{"compound": "the transition state in the aqueous oxidation of the Si-B bond of SiH2(OH)-BH3⁻ (a cluster model of boron-doped silicon) by H2O2 with NH3", "system": "3 further explicit waters, etchant at 1 mol/L, its parts already together, one-step oxidation; at this point: Si-O forms, B-O forms, Si-B breaks and O-O breaks", "method": "ωB97M-V/SMD//B3LYP-D4", "Si-B Wiberg bond order (bond to the leaving group)": 0.83, "intrinsic atomic orbital charge on the central Si [e]": 1.02, "intrinsic atomic orbital charge on the leaving B [e]": -0.74, "Si-O Wiberg bond order (forming bond)": 0.46}
{"compound": "second transition state in the aqueous cleavage of the Si-B bond of SiH2(OH)-BH3⁻ (a cluster model of boron-doped silicon) by NH2O⁻", "system": "3 further explicit waters, etchant at 1 mol/L, direct path with no adduct; at this point: Si-O forms and Si-B breaks", "method": "ωB97M-V/SMD//B3LYP-D4", "remark": "continuum solvation is poor at so high a charge", "Si-B Wiberg bond order (bond to the leaving group)": 0.22, "intrinsic atomic orbital charge on the central Si [e]": 1.23, "intrinsic atomic orbital charge on the leaving B [e]": -0.34, "Si-O Wiberg bond order (forming bond)": 0.05}